DFT results

| Formula | Case | Theory | Remark | Result |
|---|---|---|---|---|
| gas-phase dissociation Ag(dmae) → Ag + dmae | dmae: 2-dimethylaminoethoxo | ωB97M-V//ωB97X-D3(BJ) | not checked against measurements | dissociation energy at 0 K 2.28 eV |
| amorphous HfO2 with 6.7 OH per nm² | reaction RuCp2 → Ru(C5H5)* + C5H5* (RuCp2 = bis(cyclopentadienyl)ruthenium), 1.19 nm² cell | optB88-vdW//r²SCAN+rVV10 | r2SCAN+rVV10 missed its lab check on barriers; a higher saddle may lie on the way; a lower path may exist; crowded by its periodic images; one patch of a glass that a learned potential made; the saddle covers only part of the step; the saddle may be that of another motion | barrier height measured from the adsorbed state 2.66 eV; transition-state energy relative to the separated reactants 1.53 eV |
| reaction SiH3F(a) → SiH3(a) + F(a) on PtSi(011), Si termination, b < a < c axis convention | - | harmonic transition-state theory on RPBE//rev-vdW-DF2 | - | log10 of the reverse rate coefficient in s⁻¹ per surface site at 300 °C, for unit coverages of the reacting species -6.5; log10 γ at 300 °C, γ = reaction probability per gas-surface collision -11.4 |
| S in the Σ = 5 (310) symmetric tilt boundary of fcc Ir, tilt axis [001] | interstitial segregant, 1.07 atoms/nm² of boundary | PBEsol+SOC + Landauer transport | the same calculation in r2SCAN missed its lab check on pure metals' clean boundaries; may not be converged | solute-induced increase in specific grain boundary resistance -0.043 fΩ m²; resistance-area product 0.783 fΩ m²; mean electron reflection probability 60.4 %; areal Landauer conductance 0.7722 ×10¹⁵ S/m² |
| product complex of the gas-phase ligand exchange MoCl4 + Al(N(CH3)2)3 → Mo(N(CH3)2)Cl3 + Al(N(CH3)2)2Cl | S = 1 | PBE0-D3(BJ)//ωB97X-D3(BJ) | not checked against measurements | 298 K enthalpy referenced to the isolated reactants -224.6 kJ/mol |
| a-Si3N4 with 4.3 NH2/nm² and 4.3 NH/nm² | reaction N-H* + MoCl5 → N-MoCl4* + HCl at a full inhibitor layer of methanesulfonic acid (bound by MeSO3H + NH2* → CH3SO3* + NH3; 3.4 per nm²), lateral cell area: 1.16 nm² | HSE06-D3(BJ)//r²SCAN+rVV10 | not checked against measurements; its edge-sharing tetrahedra may be unusually reactive; one patch of a glass that a learned potential made; the slab has a lower form | adsorbed-product state energy with respect to the isolated reactants -0.68 eV; ΔE_rxn (separated reactants → separated products) -0.30 eV |
| (101) face of α-cristobalite (SiO2) bearing 4.9 single silanol groups per square nanometre | ordered monolayer of the silanetriol C12H25F3O3Si (O-H* + R-Si(OH)3 → O-Si(OH)2R* + H2O, R = 12,12,12-trifluorododecyl), coverage 4.9 molecules nm⁻², 2 per surface cell | optB88-vdW on rev-vdW-DF2 geometries | not checked against measurements; the silanes aren't cross-linked | grafting energy per molecule from the vapour onto the ungrafted surface (favourable when negative) -2.14 eV |
| Co solute atom at the [001] symmetric tilt Σ5 (210) grain boundary in face-centred cubic Rh | one impurity atom per 0.81 nm² | DFT (r2SCAN) | only its sign was checked against measurements; the host has moments that may be an artifact | Rice-Wang ΔW_sep per solute, most favorable free-surface site on either side of the fracture (< 0 embrittling) -0.17 eV; segregation-induced change in ideal work of fracture per unit area, solute at its most stable site on either fracture surface -0.03 J/m2 |